Computed values

At the HSE06 hybrid DFT level, Cs3B6H12Se4Br (space group P63mc) shows a computed E_gap of 5.62 eV.
According to HSE06 hybrid DFT, NiSrBaO4 (space group I4mm) has a computed E_gap of 0.00 eV.
At the HSE06 hybrid DFT level, KCuUTe3 (space group Cmcm) shows a computed E_gap of 1.57 eV.
According to HSE06 hybrid DFT, UZnF6 (space group C2/m) has a computed E_gap of 3.56 eV.
At the HSE06 hybrid DFT level, vaterite calcium carbonate (space group C2/c) shows a computed E_gap of 7.07 eV.
At the HSE06 hybrid DFT level, LiNd4AgO8 (space group Cmmm) (remark: 4f levels left out) shows a computed E_gap of 2.25 eV.
According to r2SCAN meta-GGA, RuNiMg2As2 (space group Ibam) has a computed E_gap of 0.00 eV.
At the HSE06 hybrid DFT level, HgCdTe2 (space group I-42d) shows a computed E_gap of 0.75 eV.
According to HSE06 hybrid DFT, GaVO3 (space group P63/mmc) has a computed E_gap of 2.85 eV.
According to HSE06 hybrid DFT, ZnCaK2P2 (space group Ibam) has a computed E_gap of 1.97 eV.
According to r2SCAN+rVV10, Pu2KBr5 (space group Immm) has a computed E_gap of 0.43 eV.
At the HSE06 hybrid DFT level, Cu2MnAlSe4 (space group I-42m) shows a computed E_gap of 0.00 eV.
According to HSE06 hybrid DFT, Ni4La2SbP3 (space group P-4m2) has a computed E_gap of 0.00 eV.
According to r2SCAN+rVV10, C13H15NOS2 (space group P21) has a computed E_gap of 2.97 eV.
At the HSE06 hybrid DFT level, C12H32N2O20P4Sn6 (space group P-1) shows a computed E_gap of 4.55 eV.
At the r2SCAN+U level, K2FeSO4F3 (space group Pbcn) shows a computed E_gap of 2.90 eV.
According to HSE06 hybrid DFT, RuPrBa2O6 (space group C2/m) (remark: 4f levels left out) has a computed E_gap of 2.37 eV.
At the HSE06 hybrid DFT level, ScAgBaSe3 (space group Pnma) shows a computed E_gap of 1.57 eV.
According to HSE06 hybrid DFT, LaNa2Cs3Br9 (space group P-3m1) has a computed E_gap of 0.00 eV.
At the r2SCAN+rVV10 level, K3Tm2SbTe6 (space group C2/m) (remark: 4f levels left out) shows a computed E_gap of 2.19 eV.
At the HSE06 hybrid DFT level, GaRbAs2O7 (space group P-1) shows a computed E_gap of 5.00 eV.
At the HSE06 hybrid DFT level, Ta2Mn2Ba6Na2O17 (space group P-3m1) shows a computed E_gap of 3.38 eV.
At the HSE06 hybrid DFT level, FeMgTl2F6 (space group Immm) shows a computed E_gap of 3.44 eV.
At the r2SCAN meta-GGA level, Ag2Mg3Y (space group P6/mmm) shows a computed E_gap of 0.00 eV.